Simulation summary

## non-crystalline In-Ga oxide of metal composition In:Ga = 1:2, O atom (of a hydroxyl; neighbours Ga at 2.03 Å (which has 5 O), Ga at 2.03 Å (5 O), In at 2.15 Å (6 O); H at 0.971 Å; 0.97 Å from the defect) at an O vacancy holding two H (charge +2; as one H on metal and a hydroxyl; the missing O was bonded to 2 In and 1 Ga; nearest metals Ga at 1.9 Å, In at 2.7 Å, Ga at 3.0 Å, Ga at 3.2 Å and In at 3.4 Å)
HSE06 ΔSCF on r2SCAN geometries results
remark: a learned potential made the glass; without the cell's charged background, about 0.2 eV higher per unit of positive charge
O 1s binding energy relative to the average for oxygen in the defect-free film: 1.59 eV

## rutile titania (space group P4_2/mnm, No. 136), Hg substitutional on Ti, charge -2, atom: O with 2 Ti at 1.86 to 1.87 Å and 1 Hg at 2.14 Å, 2.1 Å from the defect
PBEsol ΔSCF on r2SCAN geometries results
remark: such values missed their lab check
E_B(O 1s) − E_B(O 1s, perfect crystal): 0.16 eV

## bare α-Al2O3(0001), O atom (bonded to C, and to Al of the surface) of intact adsorbed COS, coverage 0.73 per nm²
PBEsol ΔSCF on r2SCAN+rVV10 geometries results
remark: not checked against measurements
O 1s core-electron binding energy shift (ΔCEBE) relative to O bound to C in an isolated COS molecule: -2.46 eV

## amorphous HfO2/amorphous SiO2 heterostructure, O atom (bonded to 1 O at 1.45 Å, 1 Si at 1.75 Å and 1 Hf at 2.33 Å; bonded to the added O; 1.7 Å into the amorphous SiO2 from the interface) at interstitial O (charge 0; 2.2 Å into the amorphous SiO2 from the interface) in a stack
HSE06 ΔSCF results
remark: atoms' shifts narrowly missed their lab check; one small model of the interface; includes this model's interface dipole
O 1s BE shift (reference: mean peak position inside the amorphous HfO2, defect absent): 3.74 eV

## fluorinated m-HfO2(001) with 7.6 bridging F/nm², O atom (in C6H15O3Si; bonded to C and Si, and to Hf of the surface) of reacted Si(OEt)4 (split into C6H15O3Si (on Hf and O) and C2H5O (on Hf)), coverage 0.95 per nm²
PBEsol ΔSCF on r2SCAN+rVV10 geometries results
remark: not checked against measurements; one of several forms of this termination; the surface is metastable, as it has a lower form; other products may be lower
ΔBE(O 1s) vs. O bonded to C and Si in TEOS(g): 0.98 eV

## monoclinic HfO2(010) film contacted on both sides by W(110), O atom (bonded to 4 Hf at 2.15 to 2.74 Å; 2.0 Å from the defect's centre; 3.9 Å into the monoclinic HfO2(010) from the electrode's outer plane) at an O vacancy (4.4 Å into the monoclinic HfO2(010) from the electrode's outer plane) in a stack
r2SCAN ΔSCF results
remark: atoms' shifts narrowly missed their lab check; one small model of the interface; a lower structure may be missing
O 1s core-level shift relative to the same atom in the defect-free structure: 0.30 eV

## m-zirconium dioxide, complex of a Si substitutional on Zr and a Ge substitutional on Zr, charge -2, atom: O with 1 Si at 1.62 Å and 1 Zr at 2.23 Å, 1.6 Å from the defect
r2SCAN ΔSCF results
remark: such values missed their lab check
O 1s XPS chemical shift vs. the equivalent site in the defect-free crystal: -0.04 eV
O 1s binding energy minus its site-averaged value in the defect-free lattice: -0.26 eV
initial-state component of the oxygen 1s XPS chemical shift, referenced to the same crystallographic site in the defect-free host: -0.36 eV
ΔE_B(O 1s) due to final-state effects (vs. the same site in the pristine host): 0.32 eV

## amorphous In-Ga oxide (In:Ga = 1:1), O atom (neighbours Ga at 1.89 Å (which has 4 O), Ga at 1.93 Å (4 O), Ga at 1.94 Å (4 O); 2.34 Å from the defect) at an O vacancy (charge 0; the missing O was bonded to 2 In and 2 Ga; nearest metals In at 2.0 Å, Ga at 2.0 Å, Ga at 2.4 Å, In at 2.9 Å and In at 3.4 Å)
LAK ΔSCF on r2SCAN geometries results
remark: not checked against measurements; a learned potential made the glass
O 1s binding energy relative to the average for oxygen in the defect-free film: 0.95 eV

## amorphous Al2O3/amorphous InGaZnO4 heterostructure, O atom (bonded to 3 Al at 1.80 to 1.91 Å; 1.9 Å from the defect's centre; 5.2 Å into the amorphous Al2O3 from the interface) at an O vacancy with added 2 F (charge 0; 5.6 Å into the amorphous Al2O3 from the interface) in a stack
HSE06 ΔSCF results
remark: atoms' shifts narrowly missed their lab check; one small model of the interface
O 1s BE shift (reference: mean peak position inside the amorphous Al2O3, defect absent): 0.65 eV

## non-crystalline In-Zn oxide of metal composition In:Zn = 2:1, O atom (neighbours Zn at 2.02 Å (which has 4 O), In at 2.10 Å (5 O), In at 2.25 Å (6 O), In at 2.28 Å (6 O); 2.65 Å from the defect) at an O vacancy holding one H (charge +1; as H on metal; the missing O was bonded to 3 In and 1 Zn; nearest metals In at 2.0 Å, Zn at 2.2 Å, In at 2.2 Å, In at 2.7 Å and Zn at 3.3 Å)
LAK ΔSCF on r2SCAN geometries results
remark: not checked against measurements; a learned potential made the glass; without the cell's charged background, about 0.2 eV higher per unit of positive charge
O 1s binding energy relative to the average for oxygen in the defect-free film: 0.41 eV

## amorphous In-Ga-Zn-O (In:Ga:Zn = 10:1:1), O atom (neighbours Ga at 1.89 Å (which has 3 O), In at 2.14 Å (5 O), In at 2.29 Å (5 O), In at 2.29 Å (6 O); 2.27 Å from the defect) at an O vacancy (charge 0; the missing O was bonded to 2 In and 1 Ga; nearest metals Ga at 1.5 Å, In at 1.6 Å, In at 2.3 Å, In at 3.2 Å and In at 3.5 Å)
r2SCAN ΔSCF results
remark: not checked against measurements; a learned potential made the glass
O 1s binding energy relative to the average for oxygen in the defect-free film: 0.66 eV

## Si(001) with an overlayer of SiO2 (model 3), O atom (bonded to 2 Si at 1.62 to 1.64 Å with an angle of 146°; 4.3 Å from the defect's centre; 0.5 Å into the amorphous SiO2 from the interface) at a Si vacancy with added 2 H (charge -1; spin moment 1 μB; 3.4 Å into the Si from the interface) in a stack
HSE06 ΔSCF results
remark: atoms' shifts narrowly missed their lab check; one small model of the interface; the mean of any spin-split line
O 1s core-level shift relative to the same atom in the defect-free structure: -0.34 eV

## amorphous HfO2/amorphous Al2O3 heterostructure, O atom (bonded to 4 Hf at 2.00 to 2.37 Å; 2.2 Å from the defect's centre; 2.2 Å into the amorphous HfO2 from the interface) at an O vacancy (charge 0; 0.5 Å into the amorphous HfO2 from the interface) in a stack
HSE06 ΔSCF results
remark: atoms' shifts narrowly missed their lab check; one small model of the interface
O 1s BE shift (reference: mean peak position inside the amorphous HfO2, defect absent): 0.86 eV

## 4H-SiC/SiO2 heterostructure formed on the polar faces, O atom (bonded to 2 Si at 1.59 to 1.60 Å with an angle of 133°; 3.0 Å from the defect's centre; 1.8 Å into the amorphous SiO2 from the interface at the C face (000-1) of 4H-SiC) at a C dangling bond (backed by three Si) with added F (charge 0; 0.2 Å into the 4H-SiC from the interface at the C face (000-1) of 4H-SiC) in a stack
PBEsol ΔSCF on HSE06 geometries results
remark: atoms' shifts narrowly missed their lab check; one small model of the interface
O 1s BE shift (reference: mean peak position inside the amorphous SiO2, defect absent): -0.68 eV
O 1s initial-state shift with respect to the average binding energy in the interior of the amorphous SiO2 without the defect: -0.27 eV
final-state term in ΔE_B(O 1s), taking the interior mean of the defect-free amorphous SiO2 as zero: -0.41 eV

## Ga2O3 in the amorphous state, O atom (neighbours Ga at 1.82 Å (which has 4 O), Ga at 1.83 Å (4 O), Ga at 2.18 Å (5 O); 2.43 Å from the defect) at an O vacancy (charge +2; the missing O was bonded to 3 Ga; nearest metals Ga at 1.9 Å, Ga at 2.1 Å, Ga at 2.4 Å, Ga at 3.5 Å and Ga at 3.5 Å)
LAK ΔSCF on r2SCAN geometries results
remark: not checked against measurements; a learned potential made the glass; without the cell's charged background, about 0.2 eV higher per unit of positive charge
O 1s binding energy relative to the average for oxygen in the defect-free film: 0.01 eV

## amorphous In-Ga oxide (In:Ga = 2:1), hydroxyl's O at interstitial H (charge +1)
HSE06 ΔSCF on r2SCAN geometries results
remark: a learned potential made the glass; without the cell's charged background, about 0.2 eV higher per unit of positive charge; some sites include a lasting rearrangement of the glass
ΔBE(O 1s) vs. the defect-free film's O mean, avg. of the 3 sites bonded to 1 In + 1 Ga: 1.42 eV
ΔBE(O 1s) vs. the defect-free film's O mean, avg. of the 7 sites bonded to 1 In + 2 Ga: 1.68 eV

## pristine GaAs (110) facet, O atom (bonded to Ga and As of the surface) of adsorbed atomic O, coverage 0.74 per nm²
HSE06 ΔSCF on r2SCAN+rVV10 geometries results
remark: not checked against measurements; a bond of the surface opens
ΔE_B(O 1s) relative to O bound to 2 H in H2O(g): -5.22 eV

## Al2O3 on Ga-terminated GaAs(001), O atom (bonded to 2 Al at 1.82 to 1.91 Å and 1 Ga at 1.95 Å; 3.6 Å from the defect's centre; 1.2 Å into the amorphous Al2O3 from the interface) at a Ga dangling bond (backed by two As and one O) with added Cl (charge 0; 0.2 Å into the GaAs from the interface) in a stack
r2SCAN ΔSCF on HSE06 geometries results
remark: atoms' shifts narrowly missed their lab check; one small model of the interface
O 1s BE shift (reference: mean peak position inside the amorphous Al2O3, defect absent): -0.71 eV

## amorphous In-Ga-Zn-O (In:Ga:Zn = 5:1:3), O atom (of those within 4 Å) whose 1s level changes most at an O vacancy (charge 0)
LAK ΔSCF on r2SCAN geometries results
remark: not checked against measurements; a learned potential made the glass; some sites may ionize in a larger cell; some sites aren't minima in HSE06
mean O 1s core-level binding-energy shift over 21 sites (relative to the O mean in the defect-free film): -0.16 eV
ΔBE(O 1s) relative to the O mean in the defect-free film (min of 21 sites): -1.03 eV
shift in O 1s core-electron binding energy (ΔCEBE) from the O average of the film without defects, maximum of 21 sites: 0.55 eV
dispersion (1 s.d.) of oxygen 1s core-level shifts among 21 sites: 0.36 eV
ΔBE(O 1s) vs. the defect-free film's O mean, avg. of the 6 sites bonded to 2 In + 1 Ga: -0.11 eV
ΔBE(O 1s) vs. the defect-free film's O mean, avg. of the 5 sites bonded to 3 In + 1 Zn: -0.34 eV

## Mo(110) (clean surface), O atom (in C11H10Co2O5; bonded to C, and to Mo of the surface; one of 2 alike) of the adsorbed product of the step CCTBA → CO* + C11H10Co2O5* (CCTBA dissociates at its Co-C bond), coverage 0.89 per nm²
PBEsol ΔSCF on r2SCAN+rVV10 geometries results
remark: not checked against measurements; the product may have lower forms
ΔE_B(O 1s) + Φ(adsorbate-free surface), relative to gaseous Co2(CO)6(HC≡CtBu), O bonded to C: -3.76 eV

## TiN(001)/a-ZrO2/TiN(001) (+5.2 O/nm²), O atom (bonded to 1 Ti at 1.87 Å and 2 Zr at 2.12 to 2.22 Å; 2.8 Å from the defect's centre; 1.9 Å into the amorphous ZrO2 from the electrode's outer plane) at F on O's site (1.9 Å into the amorphous ZrO2 from the electrode's outer plane) in a stack
PBEsol ΔSCF on r2SCAN geometries results
remark: atoms' shifts narrowly missed their lab check; one small model of the interface; the shift's zero is unsure by a few tenths of an eV
shift in the oxygen 1s core-electron binding energy from its mean between 3 and 5.5 Å from the metal in defect-free amorphous ZrO2: 0.00 eV
initial-state component of the O 1s CLS vs. the mean line in defect-free a-ZrO2 at 3–5.5 Å from the metal: 0.33 eV
screening part of the O 1s XPS chemical shift, measured from the mean line position 3–5.5 Å away from the metal in amorphous ZrO2 with the defect absent: -0.33 eV

## amorphous Ga-Zn oxide (Ga:Zn = 5:1), O atom (neighbours Ga at 1.83 Å (which has 4 O), Ga at 1.88 Å (5 O), Zn at 2.04 Å (5 O), Ga at 2.13 Å (5 O)), defect-free, quenched sample 6
HSE06 ΔSCF on r2SCAN geometries results
remark: not checked against measurements; a learned potential made the glass
O 1s binding energy relative to the average for oxygen in the defect-free film: -0.03 eV

## non-crystalline In-Ga oxide of metal composition In:Ga = 3:1, O atom (neighbours In at 2.12 Å (which has 5 O), In at 2.16 Å (5 O), In at 2.27 Å (5 O), In at 2.34 Å (4 O); 3.14 Å from the defect) at an O vacancy with one H 2.3 Å away (charge -1; as H on metal; the missing O was bonded to 4 In; the metals nearest to the vacant site are Ga at 1.6 Å, In at 2.2 Å, In at 2.3 Å, In at 2.6 Å and In at 3.7 Å)
LAK ΔSCF on r2SCAN geometries results
remark: not checked against measurements; a learned potential made the glass; it may ionize in a larger cell; metals trap two of the electrons, and in HSE06 such forms are almost never as stable as charge +1; without the cell's charged background, about 0.2 eV higher per unit of positive charge
O 1s binding energy relative to the average for oxygen in the defect-free film: 0.07 eV

## amorphous SiO2/amorphous InGaZnO4 heterostructure, O atom (bonded to 2 Ga at 1.81 to 1.85 Å and 2 Zn at 2.18 to 2.27 Å; 3.3 Å from the defect's centre; 3.5 Å into the amorphous InGaZnO4 from the interface) at an O vacancy with added Cl (charge +1; 2.5 Å into the amorphous InGaZnO4 from the interface) in a stack
HSE06 ΔSCF results
remark: atoms' shifts narrowly missed their lab check; one small model of the interface; includes a wider rearrangement of the stack
O 1s BE shift (reference: mean peak position inside the amorphous InGaZnO4, defect absent): 0.62 eV